DFT results

formula  space group  case  theory  remark  highest stable charge state q_max [e]
monoclinic HfO2  P21/c  Mg on Hf's site next to Ti on Hf's site  HSE06  shallow levels aren't counted  0
wurtzite GaN  -  Li on the Ga site complexed with an interstitial F atom  HSE06  Li_Ga–F_i(+1) can rearrange into a lower defect; Li_Ga–F_i can rearrange into a lower defect; shallow levels aren't counted  1